Simulation summary

crystal	symmetry	case	theory	E − E_VBM of occupied surface states [eV]	direction-averaged surface stress (tensile positive) [N/m]
orthorhombic caesium perrhenate	-	(001) facet, O-terminated, with O and Re beneath	r²SCAN	0.13	0.1
aluminum trichloride	C2/m, No. 12	(110) facet, Cl-terminated, with Al beneath	r2SCAN+rVV10	0.59	0.0
Y2CuO4	Cmce	(111) surface, ending in half a plane of O over 2 Y	r²SCAN	0.42	1.1
langasite-type NbAl3Sr3Si2O14	-	(10-10) facet, O-terminated, with Sr beneath	r²SCAN	1.02	-1.4